Compound  Space group  Method  Result
ZrNiP$_{2}$  Pnma  r²SCAN  field gradient Vzz (Zr) 5.24 ×10²¹ V/m²; field gradient's asymmetry (Zr) 0.08; quadrupole coupling size (Zr) 22.3 MHz; highest NQR line (Zr) 6.69 MHz; field gradient Vzz (Ni) -2.19 ×10²¹ V/m²; field gradient's asymmetry (Ni) 0.19
GeO$_{2}$  P6$_{3}$22  r²SCAN  field gradient Vzz (Ge) 0.043 ×10²¹ V/m²; field gradient's asymmetry (Ge) 0.00; quadrupole coupling size (Ge) 0.203 MHz; highest NQR line (Ge) 0.034 MHz
CdHfTeO$_{6}$  P$\bar{3}$1c  r²SCAN  field gradient Vzz (Cd) 0.78 ×10²¹ V/m²; field gradient's asymmetry (Cd) 0.00; field gradient Vzz (Hf) 23.7 ×10²¹ V/m²; field gradient's asymmetry (Hf) 0.00; quadrupole coupling size (Hf) 1932 MHz; highest NQR line (Hf) 414 MHz
CsBaCrCl6  P312  r2SCAN+U+rVV10  field gradient Vzz (Cl) 11.8 ×10²¹ V/m²; field gradient's asymmetry (Cl) 0.23; quadrupole coupling size (Cl) 23.4 MHz; highest NQR line (Cl) 11.8 MHz